Fe2CoGe [F-43m] by DFT-PBEsol -> elastic stiffness constant C12 196.7 GPa, elastic stiffness constant C44 137.9 GPa, largest local magnetic moment (spin contribution) 2.663 μ_B, VRH Poisson's ratio 0.329, longitudinal sound velocity vl (polycrystalline) 6.155 km s⁻¹, aggregate shear-wave velocity VS 3.110 km s⁻¹
InSnSb [R3m], Cd substituting for In (site 1 of 2), 1 in 8 by DFT-r2SCAN -> electronic density of states near the Fermi level (within about 0.4 eV) 0.364 states/eV per atom
CdMg2Te5Zn2 (100) [I-4m2, tetragonal], 8.9 Å film by PET-OMAD-S (machine-learned potential) -> surface energy 0.30 J m-2
AgBSe2, Ge at the B position (Ge_B) in a sheet, 1 in 8 by DFT (LDA) -> theoretical widest gap in the density of states around EF 1.060 eV, theoretical energy gap between occupied and unoccupied states 0.000 eV
AgInS2 [Pmn21], (100) surface, 8.2 Å film by BEEF-vdW -> theoretical VBM–CBM gap 1.26 eV; vs lab value: bulk AgInS2 (phase not stated): band gap = 1.87 eV (approximate)
AgIn4 [I4/mmm, tetragonal] by DFT-r2SCAN (remark: doubtful) -> electronic density of states near the Fermi level (within about 0.2 eV) 0.359 states/eV per atom
CrNiN2 [I-42d], (110) surface, 6.1 Å film by DFT-r2SCAN (remark: doubtful) -> work function 5.37 eV
Au7Zn [Fm-3m, cubic], Ag at the Zn position (Ag_Zn), 1 in 4 by WC -> electronic density of states near the Fermi level (within about 0.4 eV) 0.299 states/eV per atom
hexagonal O3W [P6_3/mcm, hexagonal], Cl at the O position (Cl_O) (next to 1 W), 1 in 18 by rVV10 (remark: doubtful: it includes the strain energy of another functional's geometry) -> energy of substitution 1.81 eV
Zr3TiTa6Si8 [P1] by MACE-MPA-0 (machine-learned potential) -> bulk modulus B0 192 GPa
Se3Sn2Te [Pmn2_1, orthorhombic], two-dimensional (2D) nanosheet, 2 layers by BEEF-vdW (remark: doubtful) -> conduction band minimum below the vacuum level 5.47 eV
Al3InO8Zn2 [R-3m, rhombohedral], neutral Zn-on-Al antisite defect (Zn_Al), 28-atom cell, from the pure elements by DFT-PBEsol -> formation energy E_f 5.77 eV